Simulation summary

Crystal, Symmetry, System, Method, Remark, Result
Pb2Sn2TeS2Se, Cm, -, r²SCAN, doubtful, directionally averaged hole effective mass (harmonic mean) 0.114 m0
CdWN2, P63mc, -, GGA-PBEsol, -, mean density of states in a window of roughly ±0.2 eV centred on E_F 0.157 states/eV per atom; isotropic shear modulus μ (Hill approximation) 92.20 GPa; polycrystalline Young's modulus (Hill) 239.9 GPa; single-crystal elastic constant C11 431.4 GPa; single-crystal elastic constant C12 138.5 GPa; single-crystal elastic constant C13 77.77 GPa
tetragonal scheelite bismuth orthovanadate, -, "+2% biaxial strain in the (001) plane, other dimensions held", DD-r2SCANH, -, calculated energy gap 3.65 eV
LiSr2AgO4, P4/mmm, -3% uniaxial strain along [001], MACE-MPA-0+D3(BJ) (machine-learned potential), without LO-TO splitting, top zone-centre optical mode 546 cm-1